Simulation summary

ordered Hf0.25Zr0.75Se2 (P-3m1, no. 164), atomically thin sheet, 2 monolayers by PBE+D3(BJ) -> mean nearest-neighbour distance 2.678 angstrom, thickness t measured between outermost atomic centres 9.257 angstrom, average spacing between adjacent layers 6.066 angstrom
Sc2Al, (10-10) film, about 13 Å thick, with Zr for the outermost Sc by DFT (PBEsol) -> mean nearest-neighbour distance 2.841 angstrom, thickness t measured between outermost atomic centres 11.09 angstrom, minimum distance d_min from a substitution site to any atom in the rest of the slab 2.725 angstrom
BiPd (11-20) (P6_3/mmc, no. 194), thickness t = 8.6 Å by DFT (PBE) -> mean nearest-neighbour distance 2.792 angstrom, slab thickness d between the centres of the outermost atoms 6.486 angstrom, shortest interatomic distance d_min 2.765 angstrom
In3AsSb2 (010) (Imm2, no. 44), thickness t = 20.7 Å by DFT (PBE) -> mean nearest-neighbour distance 2.746 angstrom, slab thickness d between the centres of the outermost atoms 18.90 angstrom, shortest interatomic distance d_min 2.654 angstrom
Bi2Sb4Se2Te7 (C2/m, no. 12), atomically thin sheet, 2 monolayers by PBE+D3(BJ) -> mean nearest-neighbour distance 3.004 angstrom, thickness t measured between outermost atomic centres 17.43 angstrom, average spacing between adjacent layers 9.969 angstrom
NiAl (10-10) (R-3m, no. 166), thickness t = 5.5 Å by DFT (PBEsol) -> mean nearest-neighbour distance 2.392 angstrom, slab thickness d between the centres of the outermost atoms 4.732 angstrom, shortest interatomic distance d_min 2.341 angstrom
alpha-PbF2 (010) (Pnma, no. 62), thickness t = 3.9 Å by DFT (PBEsol) -> mean nearest-neighbour distance 2.311 angstrom, slab thickness d between the centres of the outermost atoms 2.161 angstrom, shortest interatomic distance d_min 2.277 angstrom
TiWRh2 (110) (P4/mmm, no. 123), thickness t = 5.9 Å by DFT (PBEsol) -> mean nearest-neighbour distance 2.569 angstrom, slab thickness d between the centres of the outermost atoms 4.495 angstrom, shortest interatomic distance d_min 2.515 angstrom